According to G0W0@HSE06, alpha-B2O3 (P3121) has a lowest direct HSE06+G0W0 bandgap of 11.05 eV and an Eg^dir − Eg (HSE06+G0W0) of 0.27 eV.

At the G0W0@HSE06 level, zinc-blende InP (F-43m) shows a lowest direct HSE06+G0W0 bandgap of 1.59 eV and an Eg^dir − Eg (HSE06+G0W0) of 0.00 eV. Experiment gives it a band gap of 1.29 eV (zincblende, 300 K).